{"formula": "rock-salt NaCl", "sg": "Fm-3m", "case": "neutral Cl vacancy, 32-atom cell", "xc": "LDA", "net spin magnetization integrated over the cell [Bohr magnetons]": 0.996, "maximum site-projected spin moment [Bohr magnetons]": 0.167}
{"formula": "Ga5Al2P4Sb3", "sg": "Cm", "case": "Ge substitutional on Sb (site 2 of 3), 1 of 9 replaced", "xc": "LDA", "remark": "doubtful", "net spin magnetization integrated over the cell [Bohr magnetons]": 0.323, "maximum site-projected spin moment [Bohr magnetons]": 0.049}